Simulation summary

We ran r2SCAN on Al₂CuISe₃ in Cm, No. 8 and found that its unit cell dimension a is 13.19 Å, its lattice parameter b is 3.898 Å, its length of lattice vector c is 7.006 Å, its calculated density is 4.497 g cm⁻³, its mean distance to the closest neighbouring atom is 2.420 Å and its conventional-cell β is 99.29 degrees.
We ran vdW-DF-C09 on S substituting for Ge in pyrite-type GeN2 in Pa-3 (1 in 8) (remark: doubtful: it includes the strain energy of another functional's geometry) and found that its substitutional energy is 3.30 eV.
We ran PBEsol on the (100) surface of ZrCuSiP in P4/nmm (3.6 Å film) and found that its mean density of states in a window of roughly ±0.2 eV centred on EF is 0.361 states/eV per atom.
We ran HSE06 on Sb_S (2-fold site) in a sheet of Sn₂S₃ (tin sesquisulfide) (1 of 18 replaced) and found that its computed largest energy gap near the Fermi level is 0.578 eV and its computed HOMO-LUMO gap is 0.000 eV.
We ran SevenNet-l3i5 (machine-learned potential) on Hᵢ× in Zr-In compound ZrIn₃ in I4/mmm, No. 139 (36-site supercell, μ_In at the In-rich limit) and found that its E_form is 0.59 eV.
When In_Si in CdLi₂O₄Si in Pmn2₁, No. 31 (1 of 4 replaced) is calculated with SOGGA, the net spin magnetic moment per cell is 1 Bohr magnetons and the highest spin magnetic moment among all atomic sites is 0.162 Bohr magnetons.
We ran rev-vdW-DF2 on the La-Sc-Ir-Ga compound La₂ScIr₄Ga₃ in C222, No. 21 and found that its mean density of states in a window of roughly ±0.4 eV centred on EF is 0.558 states/eV per atom.
When a (0001)-oriented surface of Ta-Mo compound Ta₅Mo₂ in R3̄m, No. 166 (t_film = 6.5 Å) is calculated with r2SCAN+SOC, the work function φ is 3.64 eV.
We ran HSE06 on In_Al× (site 2 of 2) in scandium indium aluminum nitride Sc₄InAl₂N₇ in Cm, No. 8 (42-atom simulation cell) and found that its computed largest energy gap near the Fermi level is 2.172 eV and its computed HOMO-LUMO gap is 2.172 eV.
We ran r2SCAN on Li substituting for Mg (4-fold site) in Mg3BN3 in P4/mmm (1 in 24) and found that its unit cell dimension a is 3.079 Å, its length of lattice vector c is 7.849 Å, its ⟨d⟩ from the doped site to its 4 NNs is 2.216 Å and its change in cell volume per atom is -0.274 %.
We ran HSE06 on As_S (next to 3 Sn) in S₄Se₄Sn₃Zr in C2/m, No. 12 (25% As substitution) and found that its computed largest energy gap near the Fermi level is 0.384 eV and its computed HOMO-LUMO gap is 0.000 eV.
When Hf8Mo3WPb4 in I4/mmm is calculated with PET-OMat-S (machine-learned potential) (remark: doubtful: it relaxed to a cell whose proportions differ from the given one's by over 8%), the bulk elastic modulus is 96 GPa.
We ran PBEsol on a neutral Ni vacancy (next to 3 Au, 3 Bi, 2 In and 6 Ni) in Ni3AuInBi in P3m1 (36-atom cell, from the pure elements) and found that its E_form is -0.65 eV.
We ran r2SCAN+D3(BJ) on the (100) CdGeK₂Se₄ surface in I4̄2m, No. 121 (t_film = 7.9 Å) and found that its EA is 3.41 eV.
When the lithium chromium selenide LiCrSe₂ in P3̄m1, No. 164 is calculated with r2SCAN, the volume is 18.5 Å³/atom.
When Cl substituting for S (site 3 of 3) in Ba6PtS5 in C2/m (1 in 15) is calculated with rMS-RPBEl, the net spin magnetic moment per cell is 0.999 Bohr magnetons and the highest spin magnetic moment among all atomic sites is 0.010 Bohr magnetons.